Simulation summary

the gas-phase dissociative ionization e⁻ + Rh(EtCp)(cod) → Rh(EtCp)⁺ + cod + 2 e⁻, cod: 1,5-cyclooctadiene / B2GP-PLYP-D3(BJ)//ωB97X-D3(BJ) (remark: not checked against measurements) / thermochemical threshold at 0 K 10.42 eV
gas-phase DEA reaction NbCl3 + e⁻ → NbCl2 + Cl⁻ / PBE0-D3(BJ)//ωB97X-D3(BJ) (remark: not checked against measurements) / thermochemical threshold at 0 K 0.77 eV
ion-pair dissociation of gaseous MgBr into Mg⁺ and Br⁻ by electron impact / r²SCAN-D4//ωB97X-D3(BJ) (remark: not checked against measurements) / thermochemical threshold at 0 K 7.01 eV
gas-phase dissociative ionization e⁻ + GeMe3(OtBu) → GeMe2(OtBu) + CH3⁺ + 2 e⁻ / r²SCAN-D4//ωB97X-D3(BJ) (remark: not checked against measurements) / thermochemical threshold at 0 K 13.22 eV
reaction HfO(OH)(g) + e⁻ → HfO(g) + OH⁺(g) + 2e⁻ / PBE0-D3(BJ)//ωB97X-D3(BJ) (remark: not checked against measurements) / thermochemical threshold at 0 K 17.75 eV
dissociative ionization of gaseous In(NCO) by electron impact yielding In⁺ + NCO + 2 e⁻ / PBE0-D3(BJ)//ωB97X-D3(BJ) (remark: not checked against measurements) / thermochemical threshold at 0 K 9.95 eV
gas-phase dissociative ionization e⁻ + AlCl2(dmp) → AlCl2⁺ + dmp + 2 e⁻, dmp: 3-dimethylaminopropyl / PBE0-D3(BJ)//ωB97X-D3(BJ) (remark: not checked against measurements) / thermochemical threshold at 0 K 12.53 eV
H⁺ fragment ion production via e⁻ + ZrHF → ZrF + H⁺ + 2e⁻ in the gas phase / B2GP-PLYP-D3(BJ)//ωB97X-D3(BJ) (remark: not checked against measurements; a ground state's spin is unsure; spin-contaminated) / thermochemical threshold at 0 K 16.48 eV
gas-phase ion-pair formation e⁻ + Si(NEtMe)(OMe)3 → Si(OMe)3⁻ + NEtMe⁺ (rearranged) + e⁻ / r²SCAN-D4//ωB97X-D3(BJ) (remark: not checked against measurements) / thermochemical threshold at 0 K 8.12 eV
dissociative ionization of gaseous In(CF3) by electron impact yielding In⁺ + CF3 + 2 e⁻ / CCSD(T)//ωB97X-D3(BJ) (remark: not checked against measurements) / thermochemical threshold at 0 K 8.22 eV
reaction C2H5Br(g) + e⁻ → CH3CHBr⁺(g) + H(g) + 2e⁻, parent molecule: bromoethane / CCSD(T)//ωB97X-D3(BJ) / thermochemical threshold at 0 K 11.97 eV
gas-phase dissociative ionization e⁻ + Si(nPr)(OMe)3 → Si(OMe)3 + nPr⁺ (rearranged) + 2 e⁻ / ωB97M-V//ωB97X-D3(BJ) (remark: not checked against measurements) / thermochemical threshold at 0 K 11.16 eV
the gas-phase ion-pair formation e⁻ + PbOCl → PbO⁺ + Cl⁻ + e⁻ / PBE0-D3(BJ)//ωB97X-D3(BJ) (remark: not checked against measurements) / thermochemical threshold at 0 K 7.56 eV
gas-phase ion-pair formation e⁻ + BMe2(NSi2H6) → BMe2⁺ + NSi2H6⁻ + e⁻ / r²SCAN-D4//ωB97X-D3(BJ) (remark: not checked against measurements) / thermochemical threshold at 0 K 8.63 eV
gas-phase dissociative ionization e⁻ + TaF5(py) → TaF5⁺ + pyridine + 2 e⁻, py: pyridine / B2GP-PLYP-D3(BJ)//ωB97X-D3(BJ) (remark: not checked against measurements) / thermochemical threshold at 0 K 14.93 eV
gas-phase dissociative ionization e⁻ + CH2FCH=CH2 → C2H3 + CH2F⁺ + 2 e⁻, parent molecule: 3-fluoropropene / r²SCAN-D4//ωB97X-D3(BJ) / thermochemical threshold at 0 K 13.24 eV
gas-phase dissociative ionization e⁻ + Y(MeCp) → Y + MeCp⁺ + 2 e⁻ / r²SCAN-D4//ωB97X-D3(BJ) (remark: not checked against measurements; a ground state's spin is unsure; an atom's spin-orbit lowering may be too small) / thermochemical threshold at 0 K 11.45 eV
gas-phase dissociative ionization e⁻ + SnMe2(NH2)2 → SnMe(NH2)2⁺ + CH3 + 2 e⁻ / B2GP-PLYP-D3(BJ)//ωB97X-D3(BJ) (remark: not checked against measurements) / thermochemical threshold at 0 K 9.04 eV
gas-phase dissociative electron attachment e⁻ + InMe2Cl → InMe2 + Cl⁻ / B2GP-PLYP-D3(BJ)//ωB97X-D3(BJ) (remark: not checked against measurements) / thermochemical threshold at 0 K 0.79 eV
O⁺ fragment ion production via e⁻ + NbO(OH)2 → Nb(OH)2 + O⁺ + 2e⁻ in the gas phase / CCSD(T)//ωB97X-D3(BJ) (remark: not checked against measurements; a large triples correction) / thermochemical threshold at 0 K 20.88 eV
Br⁺ fragment ion production via e⁻ + SnFBr3 → SnFBr2 + Br⁺ + 2e⁻ in the gas phase / CCSD(T)//ωB97X-D3(BJ) (remark: not checked against measurements) / thermochemical threshold at 0 K 14.69 eV
gas-phase dissociative electron attachment e⁻ + Ti(NH2)3(NMe2) → Ti(NH2)2(NMe2)⁻ + NH2 / PBE0-D3(BJ)//ωB97X-D3(BJ) (remark: not checked against measurements; a ground state's spin is unsure) / thermochemical threshold at 0 K 3.73 eV
the gas-phase dissociative ionization e⁻ + RuH4 → RuH3⁺ (rearranged) + H + 2 e⁻ / ωB97M-V//ωB97X-D3(BJ) (remark: not checked against measurements) / thermochemical threshold at 0 K 10.52 eV
reaction Co(SiH3)(CO)(g) + e⁻ → Co(SiH3)(g) + CO⁺(g) + 2e⁻ / B2GP-PLYP-D3(BJ)//ωB97X-D3(BJ) (remark: not checked against measurements) / thermochemical threshold at 0 K 15.43 eV
the gas-phase dissociative electron attachment e⁻ + P(SH)3 → P(SH)2⁻ + SH / ωB97M-V//ωB97X-D3(BJ) (remark: not checked against measurements) / thermochemical threshold at 0 K 0.91 eV
the gas-phase dissociative ionization e⁻ + SiH(vinyl) → SiH⁺ + C2H3 + 2 e⁻ / ωB97M-V//ωB97X-D3(BJ) (remark: not checked against measurements) / thermochemical threshold at 0 K 11.39 eV
gas-phase dissociative electron attachment e⁻ + Ru(allyl)Br(CO)2 → RuBr(CO)2 + allyl⁻ / ωB97M-V//ωB97X-D3(BJ) (remark: not checked against measurements) / thermochemical threshold at 0 K 1.84 eV
the gas-phase dissociative electron attachment e⁻ + AlMe(NH2) → Al(NH2) + CH3⁻ / PBE0-D3(BJ)//ωB97X-D3(BJ) (remark: not checked against measurements) / thermochemical threshold at 0 K 1.83 eV
the gas-phase dissociative electron attachment e⁻ + CF → C⁻ + F / PBE0-D3(BJ)//ωB97X-D3(BJ) (remark: not checked against measurements) / thermochemical threshold at 0 K 4.34 eV
Br⁺ fragment ion production via e⁻ + TaCl2Br2 → TaCl2Br + Br⁺ + 2e⁻ in the gas phase / B2GP-PLYP-D3(BJ)//ωB97X-D3(BJ) (remark: not checked against measurements; a ground state's spin is unsure) / thermochemical threshold at 0 K 15.60 eV
reaction O2CH(g) + e⁻ → CO2⁻(g) + H(g), parent molecule: the neutral radical of the formato ligand / ωB97M-V//ωB97X-D3(BJ) (remark: not checked against measurements) / thermochemical threshold at 0 K -0.03 eV
the gas-phase dissociative electron attachment e⁻ + C5F10O → (CF3)2CFCO + CF3⁻, parent molecule: perfluoro(3-methyl-2-butanone) / PBE0-D3(BJ)//ωB97X-D3(BJ) (remark: not checked against measurements) / thermochemical threshold at 0 K 1.77 eV